{"compound": "Ni4PtRu2Mn", "space_group": "P4/mmm", "method": "DFT (LDA)", "density of states within about 0.2 eV of the Fermi level [states/eV per atom]": 1.496, "spin polarisation near the Fermi level [%]": 12.17, "largest spin moment on one atom [μB]": 2.092}
{"compound": "SnGe11Si2", "space_group": "R3m", "method": "r2SCAN+rVV10", "remark": "doubtful: it includes the strain energy of another functional's geometry", "formation energy [eV/atom]": 0.04}
{"compound": "KAsS3", "space_group": "Immm", "method": "DFT-PBEsol", "remark": "doubtful", "hole mass (harmonic mean over directions) [m_e]": 0.789}
{"compound": "GaIn4As5", "space_group": "I-4", "method": "SevenNet-l3i5+D3(BJ) (machine-learned potential)", "volume [Å³/atom]": 27.4}
{"compound": "In2SiO5", "space_group": "Pnma", "method": "MACE-MPA-0 (machine-learned potential)", "shear modulus (Hill average) [GPa]": 42.15, "Young's modulus (Hill average) [GPa]": 112.7, "Poisson's ratio (Hill average)": 0.337, "longitudinal speed of sound in a polycrystal [km/s]": 5.834, "transverse speed of sound in a polycrystal [km/s]": 2.895, "elastic Debye temperature [K]": 401.9}
{"compound": "VMgSe2", "space_group": "C2/m", "method": "DFT-HSE06", "volume [Å³/atom]": 19.7}
{"compound": "M'-TaLuO4", "space_group": "P2/c", "method": "mBJ", "calculated band gap [eV]": 5.36}
{"compound": "CuAuPtSc", "space_group": "Pmmm", "system": "under biaxial strain of +1.5% in the (001) plane", "method": "MS1", "density of states within about 0.2 eV of the Fermi level [states/eV per atom]": 0.450, "mean Fermi velocity [10⁵ m/s]": 5.342, "energy relative to the unstrained cell [meV/atom]": 3.223, "mean in-plane stress, positive in tension [GPa]": 2.804}
{"compound": "In2ZnGeO6", "space_group": "P-3m1", "method": "BEEF-vdW", "remark": "doubtful: the cell is unstable against strain in DFT", "elastic constant C11 [GPa]": 133.7, "elastic constant C12 [GPa]": 92.06, "elastic constant C13 [GPa]": 24.61, "elastic constant C33 [GPa]": 35.90, "elastic constant C44 [GPa]": 0.10}
{"compound": "Al3Rh2Fe", "space_group": "P4/mmm", "system": "+5.4% shear deformation between [100] and [001]", "method": "DFT-PBEsol", "density of states within about 0.2 eV of the Fermi level [states/eV per atom]": 0.548, "energy relative to the unstrained cell [meV/atom]": 14.73, "shear stress [GPa]": 6.986}
{"compound": "Zn3HgBeTe5", "space_group": "Imm2", "method": "DD-r2SCANH", "calculated band gap [eV]": 1.95}
{"compound": "SrRa4Te5", "space_group": "R-3m", "method": "DFT-HSE06", "calculated band gap [eV]": 2.52}
{"compound": "GeSi4C2", "space_group": "R3m", "system": "under biaxial strain of +1% in the (0001) plane", "method": "DFT-HSE06", "density of states within about 0.4 eV of the Fermi level [states/eV per atom]": 0.115, "energy relative to the unstrained cell [meV/atom]": 1.815, "mean in-plane stress, positive in tension [GPa]": 1.998}
{"compound": "Sn3Pb4Te7", "space_group": "R3m", "method": "vdW-DF-C09", "remark": "doubtful: it includes the strain energy of another functional's geometry", "formation energy [eV/atom]": -0.38}
{"compound": "PbP", "space_group": "P-3m1", "method": "r2SCAN+D3(BJ)", "density of states within about 0.2 eV of the Fermi level [states/eV per atom]": 0.563, "mean Fermi velocity [10⁵ m/s]": 7.671}
{"compound": "Ni4PtCo2Fe", "space_group": "Pmmm", "method": "HISS", "calculated band gap [eV]": 0.00}
{"compound": "Ag2NiSiTe4", "space_group": "I-42m", "method": "PBEsol+DMFT", "largest lasting moment of a d shell in the paramagnet [μB]": 0.411, "largest instantaneous moment of a d shell [μB]": 1.018, "mass enhancement of the quasiparticles": 1.587}
{"compound": "CaAt2", "space_group": "P-3m1", "system": "under biaxial strain of +2% in the (0001) plane", "method": "DFT-PBEsol", "hole mass (harmonic mean over directions) [m_e]": 0.566}
{"compound": "Ba2CaAs2", "space_group": "Ibam", "method": "MS0", "electron effective mass [m_e]": 0.36}
{"compound": "Cs3RhF6", "space_group": "Fm-3m", "method": "BLYP", "remark": "doubtful: it includes the strain energy of another functional's geometry", "formation energy [eV/atom]": -2.44}
{"compound": "MoCs2F6", "space_group": "P-3m1", "method": "DFT-r2SCAN", "volume [Å³/atom]": 18.9}
{"compound": "Al2B4NAs5", "space_group": "Cm", "method": "DFT-r2SCAN", "calculated smallest direct gap [eV]": 0.403}
{"compound": "RhPt5Ni4", "space_group": "P4/mmm", "method": "DFT-HSE06", "volume [Å³/atom]": 13.8}
{"compound": "Au3Ba2Se2Te2", "space_group": "I4/mmm", "method": "DFT-HSE06", "calculated band gap [eV]": 0.00}
{"compound": "HfTiP", "space_group": "P-62m", "method": "PBEsol+DMFT", "largest lasting moment of a d shell in the paramagnet [μB]": 0.192, "largest instantaneous moment of a d shell [μB]": 1.635, "mass enhancement of the quasiparticles": 1.136}
{"compound": "Sn2Fe2Y", "space_group": "I4/mmm", "system": "using the YPd2Sn2 cell parameters", "method": "r2SCAN+SOC", "density of states within about 0.2 eV of the Fermi level [states/eV per atom]": 0.725, "largest spin moment on one atom [μB]": 2.918, "largest orbital moment on one atom, in size [μB]": 0.094}
{"compound": "Li4NiN2", "space_group": "Immm", "method": "PBEsol+SOC", "remark": "not the ground state", "calculated band gap [eV]": 0.00}
{"compound": "Ir3Co4Ru", "space_group": "Pmmm", "method": "MACE-MPA-0 (machine-learned potential)", "remark": "without LO-TO splitting", "highest zone-center phonon [cm-1]": 200}
{"compound": "Cu3AsSe4", "space_group": "P-43m", "system": "-3% strain applied along the [001] axis", "method": "DFT-r2SCAN", "density [g/cm³]": 5.662, "mean distance to the nearest neighbour [Å]": 2.390, "shortest distance from As to its first shell of neighbours [Å]": 2.478, "longest distance from As to its first shell of neighbours [Å]": 2.478, "mean transverse strain [%]": 1.205, "experimental value": "unstrained Cu3AsSe4 (I-42m): density = 5.61 g/cm³"}
{"compound": "GaIn2Mg", "space_group": "I-4m2", "method": "DFT-PBEsol", "density of states within about 0.2 eV of the Fermi level [states/eV per atom]": 0.382, "mean Fermi velocity [10⁵ m/s]": 12.55}
{"compound": "ScPtCuAl", "space_group": "F-43m", "method": "RPA@r2SCAN", "formation energy [eV/atom]": -0.82}
{"compound": "NiCuPt10", "space_group": "P2/m", "method": "PET-OMat-S (machine-learned potential)", "remark": "without LO-TO splitting", "highest zone-center phonon [cm-1]": 196}